Computed values

According to PBEsol, MgAl (R-3m, no. 166) (uniaxially strained by -3% along [1-100]) has a density of electronic states g(E) within roughly 0.2 eV on either side of the Fermi level of 0.426 states/eV per atom, a ⟨v_F⟩ of 11.40 10⁵ m/s, an E_strained − E_unstrained of 4.434 meV per atom and an axial stress under uniaxial loading (tensile positive) of -2.498 GPa.
At the PBEsol level, ScAg2 (P6/mmm) (at 3 GPa) shows a density of electronic states g(E) within roughly 0.2 eV on either side of the Fermi level of 0.930 states/eV per atom and a ⟨v_F⟩ of 4.125 10⁵ m/s.
According to PBE, ZrMoC2 (R-3m) (-2.4% uniaxial strain along [0001]) has a density of electronic states g(E) within roughly 0.2 eV on either side of the Fermi level of 0.349 states/eV per atom, a ⟨v_F⟩ of 4.760 10⁵ m/s, an E_strained − E_unstrained of 9.221 meV per atom and an axial stress under uniaxial loading (tensile positive) of -10.57 GPa.
According to PBEsol, CoIr2PdSi4 (Pm, no. 6) (under 12 GPa) has a density of electronic states g(E) within roughly 0.2 eV on either side of the Fermi level of 0.257 states/eV per atom.
At the PW91 level, ScAgC2 (P4/nmm, no. 129) shows a density of electronic states g(E) within roughly 0.2 eV on either side of the Fermi level of 0.222 states/eV per atom.
According to LDA, Ta2NbN3 (P-6m2, no. 187) has a density of electronic states g(E) within roughly 0.2 eV on either side of the Fermi level of 0.063 states/eV per atom.
At the PW91 level, rocksalt YBi shows a density of electronic states g(E) within roughly 0.2 eV on either side of the Fermi level of 0.148 states/eV per atom, a shear modulus (VRH average) of 31.46 GPa, an E_VRH of 79.21 GPa, a C11 of 130.4 GPa, a C12 of 17.00 GPa and a C44 of 20.74 GPa.
According to PBE, L12 PdFe3 has a density of electronic states g(E) within roughly 0.2 eV on either side of the Fermi level of 1.137 states/eV per atom, a degree of spin polarisation around E_F of -74.70 %, a maximum local spin moment of 2.742 μB, a Drude plasma energy ħω_p averaged over directions of 6.175 eV and a ρ_0λ averaged over transport directions of 6.566 10⁻¹⁶ Ω m².
According to PBEsol, RuPdNi2Ge4 (Pm, no. 6) has a density of electronic states g(E) within roughly 0.2 eV on either side of the Fermi level of 0.321 states/eV per atom.
According to PBE, TaWS2Se2 (P-6m2, no. 187) has a density of electronic states g(E) within roughly 0.2 eV on either side of the Fermi level of 0.439 states/eV per atom.
At the PBE level, PrPtSn (P-62m, no. 189) shows a density of electronic states g(E) within roughly 0.2 eV on either side of the Fermi level of 1.708 states/eV per atom, a degree of spin polarisation around E_F of 84.93 % and a maximum local spin moment of 1.994 μB.
At the vdW-DF-cx level, Ni2TlS2 (I4/mmm, no. 139) shows a density of electronic states g(E) within roughly 0.2 eV on either side of the Fermi level of 0.940 states/eV per atom.
According to WC, AuIn2Sb2 (P-1, no. 2) ((001) in-plane biaxial strain of +1.5%) has a density of electronic states g(E) within roughly 0.2 eV on either side of the Fermi level of 0.389 states/eV per atom.
At the PBE level, Ti2NbTa2C5 (C2/m, no. 12) shows a density of electronic states g(E) within roughly 0.2 eV on either side of the Fermi level of 0.333 states/eV per atom.
According to r2SCAN, HfZr3C3N (R3m, no. 160) has a density of electronic states g(E) within roughly 0.2 eV on either side of the Fermi level of 0.157 states/eV per atom.
At the revPBE level, GeSb2Se2Te2 (R3m, no. 160) (remark: doubtful) shows a density of electronic states g(E) within roughly 0.2 eV on either side of the Fermi level of 0.191 states/eV per atom.
According to LDA, Ga3AlN3P (P3m1, no. 156) (applied [0001]–[1-100] shear of +2.25%) has a density of electronic states g(E) within roughly 0.2 eV on either side of the Fermi level of 0.057 states/eV per atom, an E_strained − E_unstrained of 1.341 meV per atom and a shearing stress (τ) of 1.470 GPa.
According to vdW-DF-cx, AlBNSb (Cm, no. 8) (uniaxially strained by -1.5% along [010]) has a density of electronic states g(E) within roughly 0.2 eV on either side of the Fermi level of 0.325 states/eV per atom.
At the PBE level, Sr2MnFeO6 (P4/mmm, no. 123) ((001) in-plane biaxial strain of +1.5%) (remark: doubtful) shows a density of electronic states g(E) within roughly 0.2 eV on either side of the Fermi level of 0.142 states/eV per atom and a degree of spin polarisation around E_F of 28.88 %.
At the PBE level, MnFe (P4/mmm) (on the lattice of MnGa) shows a density of electronic states g(E) within roughly 0.2 eV on either side of the Fermi level of 1.381 states/eV per atom, a ⟨v_F⟩ of 2.798 10⁵ m/s, a degree of spin polarisation around E_F of -15.31 %, a maximum local spin moment of 3.207 μB, a Drude plasma energy ħω_p averaged over directions of 5.587 eV and an ab-plane unscreened plasma frequency of 5.774 eV.
According to WC, Cu3PAs (Pmm2, no. 25) has a density of electronic states g(E) within roughly 0.2 eV on either side of the Fermi level of 0.482 states/eV per atom.
At the LDA level, MoAs2 (I4/mmm, no. 139) shows a density of electronic states g(E) within roughly 0.2 eV on either side of the Fermi level of 0.688 states/eV per atom and a ⟨v_F⟩ of 5.421 10⁵ m/s.
According to PBE, Rh2Cu (I4/mcm, no. 140) (+1.5% biaxial (100) strain at constant perpendicular cell length) has a density of electronic states g(E) within roughly 0.2 eV on either side of the Fermi level of 1.357 states/eV per atom, a degree of spin polarisation around E_F of -20.28 %, a maximum local spin moment of 0.894 μB, an E_strained − E_unstrained of 6.751 meV per atom and an average of the two in-plane principal stresses (tension taken as positive) of 5.208 GPa.
According to PBE, Ta5WN3 (Cm, no. 8) ((100) in-plane biaxial strain of -3%) has a density of electronic states g(E) within roughly 0.2 eV on either side of the Fermi level of 0.428 states/eV per atom, an E_strained − E_unstrained of 43.82 meV per atom and an average of the two in-plane principal stresses (tension taken as positive) of -17.87 GPa.
According to PBEsol, Re3B (Cmcm) (-0.5% uniaxial strain along [100]) has a density of electronic states g(E) within roughly 0.2 eV on either side of the Fermi level of 0.539 states/eV per atom, an E_strained − E_unstrained of 0.412 meV per atom and an axial stress under uniaxial loading (tensile positive) of -2.240 GPa.
According to PBEsol, Cu2TlSe2 (I4/mmm) has a density of electronic states g(E) within roughly 0.2 eV on either side of the Fermi level of 0.450 states/eV per atom, a Drude plasma energy ħω_p averaged over directions of 3.306 eV, an ab-plane unscreened plasma frequency of 3.711 eV, a ħω_p,c of 2.288 eV, a ρ_0λ averaged over transport directions of 20.87 10⁻¹⁶ Ω m² and an in-plane ρλ product of 16.34 10⁻¹⁶ Ω m².
At the PBEsol level, Bi2AuAlSe5 (P3m1, no. 156) (remark: doubtful) shows a density of electronic states g(E) within roughly 0.2 eV on either side of the Fermi level of 0.150 states/eV per atom.
According to PBEsol, B2 YZn (Pm-3m) (-2% biaxial strain in the (111) plane) has a density of electronic states g(E) within roughly 0.2 eV on either side of the Fermi level of 1.143 states/eV per atom, a ⟨v_F⟩ of 2.849 10⁵ m/s, an E_strained − E_unstrained of 8.063 meV per atom and an average of the two in-plane principal stresses (tension taken as positive) of -2.933 GPa.
According to LDA, Hf2CoPt3Si4 (C222, no. 21) (at the lattice parameters of Hf2CoNi3Si4) (remark: doubtful: the smearing may have much effect on the result) has a density of electronic states g(E) within roughly 0.2 eV on either side of the Fermi level of 0.549 states/eV per atom and a maximum local spin moment of 0.000 μB.
According to r2SCAN, WZr3Si2Ge2 (Pm, no. 6) has a density of electronic states g(E) within roughly 0.2 eV on either side of the Fermi level of 0.478 states/eV per atom.
At the PBEsol level, Ti3WIrCu5 (Amm2, no. 38) (under 8 GPa) shows a density of electronic states g(E) within roughly 0.2 eV on either side of the Fermi level of 0.664 states/eV per atom.
According to PBE, Fe3Co2 (C2/m, no. 12) (+2% biaxial (010) strain at constant perpendicular cell length) has a density of electronic states g(E) within roughly 0.2 eV on either side of the Fermi level of 0.639 states/eV per atom, a degree of spin polarisation around E_F of -54.48 %, a maximum local spin moment of 2.661 μB and an average of the two in-plane principal stresses (tension taken as positive) of 7.572 GPa.